PET-MAD-S 1.6 (machine-learned potential) predicts that K2CuCl (space group Cmcm) (remark: without LO-TO splitting) has a highest Γ-point phonon frequency of 223 cm^-1.

PET-MAD-S 1.6 (machine-learned potential) predicts that Pb4MgS5 (space group R-3m, No. 166) (at 2 GPa) has a volume of 24.1 Å³ per atom.

DFT (r2SCAN) predicts that perovskite lanthanum lutetium oxide (-2% uniaxial strain along [100]) has a lowest optical-branch frequency at the BZ center (negative for an imaginary mode) of 75.00 cm^-1, a relative permittivity εr (electronic contribution, averaged over directions) of 4.367 and a long-wavelength index of refraction (isotropic average) of 2.090.

DFT-PBEsol gives Nb4VMo (space group P-3m1, No. 164) an electrical resistivity at 300 K of 21.2 μΩ-cm.